DFT results

## low-density amorphous structure of InGaZnO4 at 5.53 grams per cubic centimetre, Zn atom (bonded to 4 O at 1.91 to 2.03 Å), defect-free, quenched sample 3
LAK on r2SCAN geometries results
remark: such values missed their lab check; a learned potential made the glass
⁶⁷Zn NMR quadrupolar coupling parameter C_Q: -23.2 MHz

## B3ClLa2 (P-6m2, hexagonal), r2SCAN structure
PBEsol results
Fermi velocity averaged over the Fermi surface: 2.35 ×10⁵ m/s

## interstitial O in amorphous In-Ga-Zn oxide (In:Ga:Zn = 3:1:1), at a site where it rests at charge 0 as a peroxide ion, with O bonded to In at 2.16 Å, In at 2.19 Å, and O bonded to In at 2.16 Å, In at 2.19 Å, Zn at 2.48 Å, Fermi level at the conduction band minimum, against ½O2
HSE06 results
remark: a learned potential made the glass; not checked against measurements, and a related check on crystals missed; one site in one model
formation energy in charge state 0: 0.95 eV
formation energy in charge state -2: -0.33 eV

## [Mg(HPO4)(H2O)5](aq), octahedral, singlet, ligand bound by 1 phosphoryl O, protonated at phosphoryl O; ligand, in any protonation state: phosphate
ωB97M-V/SMD//B3LYP-D4 with 12 explicit outer waters results
sum of IAO charges on the outer-shell water molecules: 0.06 e

## anatase TiO2 supercell of 16 formula units with 1 Ti replaced by Ga and 1 Li added interstitially, lowest arrangement found, stress-free, space group C2, the ideal anatase cell's axes a ≤ b
PBEsol results
remark: the same calculation in r2SCAN+rVV10 missed its lab check
soft-mode frequency ωs in the a direction: 231 1/cm
soft phonon frequency for polarization along b: 231 1/cm
c-axis soft-mode frequency: 316 1/cm
Δε_soft/ε_ion along a: 0.18
relative weight of the soft mode in the phonon part of the permittivity (E ∥ b): 0.18
fraction of the c-axis ionic permittivity due to the soft mode: 0.24

## reaction SiCl* + H* → HCl* + Si* on Co/Si-terminated CoSi(100)
rev-vdW-DF2 results
remark: not checked against measurements
ΔE of reaction with adsorbates at infinite separation: 0.96 eV

## bare Ir(111), surface Ir atom (bonded to 9 Ir, and to C of the adsorbate; 0.2 Å above the adsorbate-free surface's top heavy atom) beside intact adsorbed Mo(CO)6, coverage 0.98 per nm²
r2SCAN ΔSCF on r2SCAN+rVV10 geometries results
remark: its lab check passed, but had no case like this; at best metastable, as a reacted form is lower
Ir 4f7/2 core-level binding energy relative to EF (calibrated against one experimental peak): 60.76 eV
XPS chemical shift of Ir 4f7/2 from the substrate component: -0.05 eV
Ir 4f7/2 initial-state shift vs. the substrate line: -0.25 eV
Ir 4f7/2 final-state shift vs. the substrate line: 0.20 eV

## amorphous oxide of In and Zn in the atomic ratio 1:2, In atom (neighbours O at 2.08, 2.08, 2.09, 2.15 and 2.35 Å; nearest metal Zn at 3.10 Å; 4.42 Å from the defect) at an O vacancy (charge +1; the missing O was bonded to 4 In; nearest metals In at 1.9 Å, In at 2.1 Å, In at 2.5 Å, Zn at 2.9 Å and In at 2.9 Å)
r2SCAN results
remark: not checked against measurements; a learned potential made the glass; it may ionize in a larger cell; this method's Ga and In couplings were 30 to 70% too small in two measured radicals; the isotropic part lacks core polarization; this form is never the stable one in HSE06
isotropic ¹¹⁵In HFCC: 47.9 MHz
principal hyperfine parameter Aii of ¹¹⁵In (smallest in magnitude): 47.2 MHz
intermediate-magnitude principal value of the ¹¹⁵In hyperfine tensor: 47.5 MHz
largest-magnitude eigenvalue of the In-115 hyperfine matrix: 49.0 MHz

## zinc-blende InP (F-43m, cubic), H interstitial defect, charge +1, no free-carrier scattering, 1e20 defects/cm³, 300 K, relaxation-time approximation
r2SCAN + T-matrix and Boltzmann transport results
remark: this method missed its lab check on dopants that give free carriers; the defect's scattering is probably a little low; rough, as an atom is too loosely held to be harmonic
frequency up to which the spectral thermal conductivity integrates to 50% of κ_lat: 1.5 THz
mean free path below which phonons carry 50% of the heat: 170 nm

## transition state of the gas-phase reaction CoCp(CO) + B(OH)(OSiH3)2 → CoH(OB(OSiH3)2)Cp(CO), singlet path; second reactant: a molecular model of boron's hydroxyl; surface modeled: silica
ωB97X-D3(BJ) results
unsigned imaginary frequency νi: 1195 1/cm
Hirshfeld group charge Q of the atoms originating from the first reactant: 0.17 e

## homogeneous gas reaction in which TiCl4 and SiH2I2 swap ligands to yield TiCl3I and SiH2ClI
ωB97X-D3(BJ) results
newly formed Ti–I bond distance in product 1: 2.50 Å
Ti-I Mayer BO (bond formed, product 1): 1.30
Hirshfeld atomic charge of titanium in product 1: 0.36 e
length of the newly formed Si–Cl bond in the second product: 2.04 Å
Mayer bond order of the second product's new silicon–chlorine bond: 1.18
Si Hirshfeld charge (product 2): 0.30 e

## Si(100)-(2×1), with one H on each dimer atom versus methylated amorphous SiO2 (a model of SiOCH), with 2.8 Si-CH3 and 1.4 OH per nm², initial uptake of bis(ethylcyclopentadienyl)ruthenium after the inhibitor butylphosphonic acid (100 Pa; a layer with a one-molecule gap in each cell wherever it stays, which leaves SiOCH with none), precursor at 10 Pa
transition-state theory on optB88-vdW//r2SCAN+rVV10 (no better than guessing on published processes) results
remark: r2SCAN+rVV10 missed its lab check on sticking probabilities; first steps on ideal surfaces, not a film's selectivity; one patch of a glass that a learned potential made; the slab may have a lower form; this approach missed its lab check on selectivity; uptake on SiOCH may be too high
log10 of the uptake rate on hydrogen-terminated silicon relative to SiOCH at 250 °C: -21.6
log10 of the uptake rate on hydrogen-terminated silicon relative to SiOCH at 350 °C: -19.3